## H2O adsorbed on bare α-Al2O3(0001), coverage 0.73 per nm², intact
r2SCAN+rVV10 results
net Bader charge on the adsorbate: 0.01 e
vacuum level shift on adsorption: -0.38 eV

## aqueous equilibrium [VO(OH)3] + Cl⁻ + H2O + H⁺ ⇌ [VO2Cl(H2O)3]
ωB97M-V/SMD//B3LYP-D4 with no outer waters and a literature proton hydration energy results
remark: not checked against measurements, and ωB97M-V/SMD's mean absolute error on binding constants is 8.1 log units
log10 of the equilibrium constant at 25 °C: -1.9
standard Gibbs energy of reaction at 25 °C: 10.9 kJ/mol

## free pair of neutral manganese and barium atoms, lowest electronic state found, head-on collision, vs. center-of-mass energy
scalar-relativistic r2SCAN results
remark: not checked against measurements
distance of closest approach (at 1 eV): 2.023 Å
distance of closest approach (at 3 eV): 1.840 Å
distance of closest approach (at 10 eV): 1.599 Å
distance of closest approach (at 30 eV): 1.359 Å
distance of closest approach (at 100 eV): 1.089 Å
distance of closest approach (at 300 eV): 0.860 Å

## a stack of MoS2, WS2 and WS2 (bottom to top) in AbA BaB CbC stacking, sites lettered from the bottom, anions in capitals, strained to a common lattice
r2SCAN+rVV10 results
remark: not checked against measurements
electron transfer upward from layer 1 to layer 2: -0.98 ×10¹² cm⁻²
electron transfer upward from layer 2 to layer 3: -1.61 ×10¹² cm⁻²